First-principles data

Al3GaInSb5 (Cm, monoclinic) ((001) plane strained biaxially by +0.8%) was studied in r²SCAN+rVV10 (remark: doubtful), where its mean electron effective mass equals 0.07 electron masses. Ga2Te3 (I41md, tetragonal) was studied in DFT-r2SCAN, where its formation energy equals -0.40 eV per atom. As measured, Ga2Te3 (α, F-43m) has a formation enthalpy of -239 kJ/mol. Zr4O4TeS3 (I4mm, tetragonal) was studied in SevenNet-0+D3(BJ) (machine-learned potential), where its formation energy equals -2.42 eV per atom. Within DFT-PBEsol, HfTiP (P-62m) (+1% uniaxial strain along [11-20]) (remark: doubtful: two programs disagree under PBEsol) is found to have an extinction coefficient at 589 nm of 3.530. GaPu (I4/mmm, tetragonal) was studied in DFT (LDA) (remark: doubtful: it relaxed to a cell whose proportions differ from the given one's by over 8%), where its density of states within about 0.2 eV of the Fermi level equals 1.902 states/eV per atom, its spin polarisation near the Fermi level equals 57.85 % and its largest spin moment on one atom equals 4.575 μB. Within SCAN, Al2Ba2O5 (P4/mmm, tetragonal) (under 5 GPa) is found to have a computed band gap of 1.45 eV. Within DFT-HSE06, gamma-AlTi (-1% strain applied along the [001] axis) is found to have a volume of 15.9 Å³ per atom. Within r²SCAN+D4, C2N4O4Se3 (C2/c) (remark: doubtful) is found to have a hole mass (harmonic mean over directions) of 3.621 m_e.